{"formula": "V_O+N near the a-Al2O3/ZnO(11-20) interface", "case": "a-Al2O3 side of interface 1, d = 0.5 Å", "xc": "TASK", "remark": "one site in one model; shallow levels aren't counted; includes a wider rearrangement of the stack; a charge that is stable in HSE06 wasn't tried in r2SCAN", "stable charge with the Fermi level at the VBM of ZnO [e]": 3, "stable charge with the Fermi level at the CBM of ZnO [e]": -1}